Computed values

SrZnOTe (No. 186), Cu incorporated on the Zn sublattice by the study of a defect (r2SCAN, against HSE06's band edges, with one trapped carrier's self-interaction removed) → defect formation energy at mid-gap under the most favorable growth conditions -0.05 eV
MgCdSi2As4 (No. 82), interstitial H atom by the study of a defect (r2SCAN, against HSE06's band edges) → defect formation energy at mid-gap under the most favorable growth conditions 1.71 eV
CdInSbTe (R3m), interstitial H by the study of a defect (r2SCAN, against HSE06's band edges) → defect formation energy at mid-gap under the most favorable growth conditions 1.34 eV
MgZnO2 (P4/mmm), interstitial H by the study of a defect (r2SCAN, against HSE06's band edges) → defect formation energy at mid-gap under the most favorable growth conditions 1.60 eV